Computed values

With HSE06, we obtain for HgZnSeTe [Pmn2_1] a computed band gap of 0.48 eV.